Crystal; System; Method; Remark; Result
InGaZnO4 (amorphous, low density, 5.53 g/cm³); "O atom (bonded to 1 In, 1 Ga and 2 Zn; 3.86 Å from the defect) at interstitial H (charge -1; as a hydroxyl; nearest metals Zn at 2.4 Å, Zn at 2.5 Å, Zn at 2.6 Å, In at 3.3 Å and Ga at 3.4 Å)"; r²SCAN; "such values missed their lab check; a learned potential made the glass; it may ionize in a larger cell; metals trap two of the electrons, and in HSE06 such forms are almost never as stable as charge +1; includes a lasting rearrangement of the glass"; "¹⁷O quadrupole coupling constant (C_Q) -0.87 MHz; quadrupolar asymmetry parameter ηQ 0.82"
amorphous multicomponent oxide with In, Ga and Zn cations in a mole ratio of 2:2:1; "O atom (bonded to 2 In and 1 Ga; 2.68 Å from the defect) at interstitial H (charge -1; as H on metal; nearest metals Ga at 1.5 Å, Ga at 2.5 Å, In at 2.6 Å, In at 3.0 Å and In at 3.1 Å)"; LAK on r²SCAN geometries; "such values missed their lab check; a learned potential made the glass; usually not the lowest form at this charge; includes a lasting rearrangement of the glass"; ¹⁷O quadrupole coupling constant (C_Q) 4.79 MHz
amorphous multicomponent oxide with In, Ga and Zn cations in a mole ratio of 2:1:1; "O atom (bonded to 2 In, 1 Ga and 1 Zn; 3.95 Å from the defect) at an O vacancy holding one H (charge -1; as H on metal; the missing O was bonded to 1 In, 1 Ga and 2 Zn; nearest metals In at 1.8 Å, Zn at 2.0 Å, Zn at 2.3 Å, Ga at 2.7 Å and Ga at 3.5 Å)"; HSE06 on r²SCAN geometries; "such values missed their lab check; a learned potential made the glass; it may ionize in a larger cell; metals trap two of the electrons, and in HSE06 such forms are almost never as stable as charge +1; the sign means little, as η is near 1"; ¹⁷O quadrupole coupling constant (C_Q) 0.65 MHz